Calculated properties

Compound & Space group & System & Method & Ionization energy [eV] \\
\hline
Cu2MgSiS4 & I-42m & (001) surface & r2SCAN+rVV10 & 5.1 \\
ScTe$_{5}$ & P$\bar{1}$ & (010)-oriented surface & r2SCAN meta-GGA & 5.2 \\
LiBeBO$_{3}$ & P2$_{1}$/c & (010)-oriented surface & r2SCAN meta-GGA & 6.8 \\
Cs$_{2}$BeO$_{2}$ & P2$_{1}$/c & (011)-oriented surface & r2SCAN meta-GGA & 2.5 \\
magnesium metaniobate & Pbcn & (010)-oriented surface & r2SCAN meta-GGA & 7.8 \\
MgZnS$_{2}$ & P$\bar{4}$m2 & (112)-oriented surface & r2SCAN+rVV10 & 6.5 \\
Cr$_{2}$TiO$_{5}$ & Cmcm & (110)-oriented surface & r2SCAN+U & 5.5 \\
alpha-anhydrous beryllium sulfate & - & (100)-oriented surface & r2SCAN meta-GGA & 9.1 \\
NaSbTe$_{2}$ & R$\bar{3}$m & (10$\bar{1}$4)-oriented surface & r2SCAN+rVV10 & 4.7 \\
LiSr$_{4}$B$_{3}$N$_{6}$ & Im$\bar{3}$m & (100)-oriented surface & r2SCAN+rVV10 & 2.1 \\
KLiP$_{2}$O$_{6}$ & C2/c & (001)-oriented surface & r2SCAN meta-GGA & 6.2 \\
monoclinic nickel tungsten oxide & - & (010)-oriented surface & r2SCAN meta-GGA & 6.5 \\
CuAu-ordered InGaP2 & P-4m2 & (112) surface & r2SCAN meta-GGA & 5.5 \\
pyrochlore lanthanum dititanate & Fd$\bar{3}$m & (110)-oriented surface & r2SCAN meta-GGA & 5.6 \\
MgAl$_{2}$SnAs$_{4}$ & I$\bar{4}$2m & (102)-oriented surface & r2SCAN+rVV10 & 5.4 \\
calcium ferrite-type strontium indium oxide & - & (100)-oriented surface & r2SCAN meta-GGA & 3.8 \\
Ag$_{2}$MgSnS$_{4}$ & P$\bar{4}$2m & (001)-oriented surface & r2SCAN+rVV10 & 5.5 \\
Mg(IO$_{3}$)$_{2}$·H$_{2}$O & P2$_{1}$/c & (011)-oriented surface & r2SCAN meta-GGA & 7.0 \\
Sr$_{3}$Ge$_{2}$B$_{6}$O$_{16}$ & P$\bar{1}$ & (011)-oriented surface & r2SCAN meta-GGA & 6.5 \\
trimagnesium dinitride & Ia$\bar{3}$ & (111)-oriented surface & r2SCAN meta-GGA & 3.5 \\
Na$_{2}$AsTe$_{2}$ & P2$_{1}$2$_{1}$2$_{1}$ & (010)-oriented surface & r2SCAN+rVV10 & 4.8 \\
S2N2 & P21/c & (011) surface & r2SCAN+rVV10 & 6.6 \\
Li$_{2}$Tl$_{2}$GeTe$_{4}$ & Fmm2 & (010)-oriented surface & r2SCAN meta-GGA & 4.8 \\
Ca$_{2}$LaAgF$_{8}$ & I4/mmm & (112)-oriented surface & r2SCAN meta-GGA & 6.1 \\
AgGaSeS & Cc & (010)-oriented surface & r2SCAN meta-GGA & 6.0 \\
InGa2AlO6 & C2/c & (110) surface & DFT (PBEsol) & 6.8 \\
calcite lutetium orthoborate & R$\bar{3}$c & (10$\bar{1}$4)-oriented surface & r2SCAN meta-GGA & 6.5 \\
Cu$_{2}$SiTe$_{3}$ & Cc & (010)-oriented surface & r2SCAN meta-GGA & 4.6 \\
InAlO3 & P63/mmc & (10-10) surface & r2SCAN meta-GGA & 5.8 \\
YZnPO & R$\bar{3}$m & (0001)-oriented surface & r2SCAN+rVV10 & 4.4 \\
GaSiO$_{3}$ & I4$_{1}$/a & (100)-oriented surface & r2SCAN meta-GGA & 5.6 \\
Li$_{2}$MgH$_{4}$ & Cmmm & (110)-oriented surface & r2SCAN+rVV10 & 6.2 \\